Simulation summary

With DFT-r2SCAN, we obtain for a neutral N vacancy in AlSi3N [Cc] (N-rich) a defect formation energy of 3.11 eV.
Calculations on a neutral Si vacancy in MgV2Si4O10(OH)F [P-1] (Si-rich) with r²SCAN+U yield a defect formation energy of 4.90 eV.
Calculations on a neutral Cd vacancy in CsCdAl2As3 [Ama2] (Cd-rich) with DFT-r2SCAN yield a defect formation energy of 1.39 eV.
With DFT-r2SCAN, we obtain for a neutral Al monovacancy in W$_{6}$Al$_{2}$C$_{5}$ [P6$_{3}$/mmc] (Al-rich conditions) a defect formation energy of 2.76 eV.
With r²SCAN+rVV10, we obtain for a neutral Te monovacancy in Cu$_{2}$Ga$_{2}$Te$_{3}$S [C2] (Te-rich conditions) a defect formation energy of 2.61 eV.
Calculations on a neutral N vacancy in KCa14B5N15 [P4/m] (N-rich) with DFT-r2SCAN yield a defect formation energy of 0.75 eV.
With DFT-r2SCAN, we obtain for a neutral Zn monovacancy in Zn$_{16}$S$_{15}$ [I$\bar{4}$3m] (Zn-rich conditions) a defect formation energy of 1.11 eV.
With DFT-r2SCAN, we obtain for a neutral N monovacancy in Ti$_{7}$MoN$_{8}$ [P4/mmm] (N-rich conditions) a defect formation energy of -0.47 eV.
Calculations on a neutral O vacancy in Li2BeO2 [Ibam] (O-rich) with DFT-r2SCAN yield a defect formation energy of 7.39 eV.
Calculations on a neutral Zn monovacancy in K$_{2}$Zn$_{3}$H$_{8}$ [P2$_{1}$/c] (Zn-rich conditions) with DFT-r2SCAN yield a defect formation energy of 0.36 eV.
Calculations on a neutral Te monovacancy in Ca$_{2}$CuAsTe [P6$_{3}$/mmc] (Te-rich conditions) with r²SCAN+rVV10 yield a defect formation energy of 4.08 eV.
Calculations on a neutral O monovacancy in Pd$_{2}$GaO$_{6}$ [P4$_{2}$/mnm] (O-rich conditions) with DFT-r2SCAN yield a defect formation energy of 1.25 eV.